Computed values

| crystal | symmetry | system | functional | computed E_gap [eV] |
|---|---|---|---|---|
| Co1 Pt3 | P4/nmm, No. 129 | in the CoMn3 lattice | HISS | 0.00 |
| RbYIn2Br6 | R3 | +0.8% biaxial strain in the (10-10) plane | r2SCAN | 3.57 |
| AlSnO3 | P-31m | - | HSE06 | 3.47 |
| Ni1 Pt1 Ta1 | C2/m, No. 12 | (001)-plane biaxial strain: +3%, cell clamped out of plane | r2SCAN | 0.00 |